Calculations on a sheet of SnHf2Se6 (C2/m) (number of layers: 1) with optB86b-vdW yield an E_vac − E_CBM of 5.5 eV.
With HSE, we obtain for the (11-20) facet of In2Cd2O5 (R3m) (t_film = 7.1 Å) an E_vac − E_CBM of 4.6 eV.
With rVV10, we obtain for a sheet of Pd2MnO6 (P-31m) (number of layers: 1) an E_vac − E_CBM of 6.7 eV.
Calculations on the (010) facet of ZrRb2Cl4Br2 (C2/m) (t_film = 14.5 Å) with r²SCAN yield an E_vac − E_CBM of 3.7 eV.
With r2SCAN+D4, we obtain for the (100) surface of Cu2InAlTe4 (I-4) (15.2 Å film) an E_vac − E_CBM of 3.7 eV.
With HISS, we obtain for the (11-20) facet of LuTeH (P-6m2) (t_film = 9.6 Å) an E_vac − E_CBM of 3.1 eV.
Calculations on the (001) facet of CdAuRbS2 (Pcca) (t_film = 7.0 Å) with GGA-PBEsol yield an E_vac − E_CBM of 2.9 eV.
With GGA-PBEsol, we obtain for the (001) facet of pyroxene-type GaBiO3 (t_film = 5.0 Å) an E_vac − E_CBM of 2.8 eV.
Calculations on a sheet of TlLaI (P-3m1) (2-layer) with LDA yield an E_vac − E_CBM of 4.0 eV.
Calculations on the (110) facet of AgRbC2 (P4/mmm) (t_film = 12.6 Å) with HSE yield an E_vac − E_CBM of 2.0 eV.
Calculations on the (110) facet of rocksalt strontium sulfide (Fm-3m) (t_film = 6.3 Å) with GGA-PBEsol yield an E_vac − E_CBM of 2.4 eV.
Calculations on the (001) facet of BiCa2F (P21/c) (t_film = 3.4 Å) with vdW-DF3-opt1 yield an E_vac − E_CBM of 3.0 eV.
Calculations on a sheet of YAsS4 (P-1) (number of layers: 1) with HSE12 yield an E_vac − E_CBM of 4.4 eV.
With HISS, we obtain for the (11-20) facet of CuGdO2 (R-3m) (t_film = 5.4 Å) an E_vac − E_CBM of 1.4 eV.
With optB88-vdW, we obtain for a sheet of Zr2HfS6 (R-3) (number of layers: 1) an E_vac − E_CBM of 5.5 eV.
Calculations on a sheet of InAt3 (C2/m) (2-layer) with r2SCAN+SOC yield an E_vac − E_CBM of 4.2 eV.
Calculations on the (101) facet of ZnBaSe2 (P42/m) (t_film = 8.5 Å) with GGA-PBEsol yield an E_vac − E_CBM of 3.1 eV.
Calculations on the (100) facet of In2AgNaTe4 (I-42m) (t_film = 16.0 Å) with r2SCAN+rVV10 yield an E_vac − E_CBM of 4.4 eV.
Calculations on the (100) facet of CuGdOSe (P4/nmm) (t_film = 5.8 Å) with HSE yield an E_vac − E_CBM of 2.6 eV.
With LDA, we obtain for the (0001) facet of hexagonal YH3O3 (t_film = 8.7 Å) an E_vac − E_CBM of 1.7 eV.
With mBEEF, we obtain for the (010) facet of Al2CuSe3I (Cm) (t_film = 9.7 Å) an E_vac − E_CBM of 4.2 eV.
Calculations on the (110) surface of AgAlO2 (I-42d) (5.2 Å film) with HSE yield an E_vac − E_CBM of 3.7 eV.
With r2SCAN+D3(BJ), we obtain for a sheet of Pt2Se3Te (P21/m) (number of layers: 1) an E_vac − E_CBM of 4.9 eV.
Calculations on the (100) facet of PuOF (plutonium oxyfluoride) (P4/nmm) (t_film = 3.9 Å) with r²SCAN yield an E_vac − E_CBM of 2.3 eV.
Calculations on the (010) facet of Zn2CdSe3 (Cc) (t_film = 6.1 Å) with mBEEF yield an E_vac − E_CBM of 3.8 eV.
Calculations on the (110) facet of FeF2 (iron(II) fluoride) (C2/m) (t_film = 6.5 Å) with r²SCAN (remark: not the ground state) yield an E_vac − E_CBM of 3.8 eV.
With HSE06+D3(BJ), we obtain for a sheet of Hf5Se6Te4 (Cm) (2 layers) (remark: doubtful: this k-mesh is coarse for a metal) an E_vac − E_CBM of 4.8 eV.
With GGA-PBEsol, we obtain for the (010) facet of Cu2ThBa2S5 (C2/m) (t_film = 4.1 Å) an E_vac − E_CBM of 2.3 eV.
Calculations on the (100) facet of Rb5H3Cl2 (C2/m) (t_film = 18.7 Å) with GGA-PBEsol yield an E_vac − E_CBM of 0.7 eV.
Calculations on a sheet of BSe (boron monoselenide) with WC yield an E_vac − E_CBM of 2.5 eV.
With r²SCAN, we obtain for the (10-10) facet of BiNaK2 (P63/mmc) (t_film = 9.8 Å) an E_vac − E_CBM of 2.3 eV.
Calculations on the (010) facet of SnCsF2Br (Cm) (t_film = 3.6 Å) with BEEF-vdW yield an E_vac − E_CBM of 2.5 eV.